First-principles data

C5H5CdIN6O in P21/c was studied in r²SCAN+rVV10, where its V_zz(I) equals 30.0 ×10²¹ V/m², its EFG asymmetry parameter η at the I site equals 0.27, its magnitude of the I quadrupole coupling constant equals 499 MHz and its highest-frequency I NQR line equals 148 MHz.
ThNi2Al3 in P6/mmm was studied in r2SCAN, where its V_zz(Th) equals 17.1 ×10²¹ V/m², its EFG asymmetry parameter η at the Th site equals 0.00, its magnitude of the Th quadrupole coupling constant equals 1288 MHz, its highest-frequency Th NQR line equals 386 MHz, its V_zz(Ni) equals -0.61 ×10²¹ V/m² and its EFG asymmetry parameter η at the Ni site equals 0.00.